formula; symmetry; method; computed E_g^dir [eV]
Cu5F14Sr2; C2/c; HSE06; 4.51